Simulation summary

Crystal & Symmetry & System & Method & Result \\
\hline
CaSc2In9 & P4/mmm & neutral Ca-on-Sc antisite, 24-atom cell, from the pure elements & r2SCAN meta-GGA & E$_{form}$ 0.0 eV \\
Co$_2$PdNi & P-6m2 & - & r2SCAN meta-GGA & formation energy 0.1 eV atom⁻¹ \\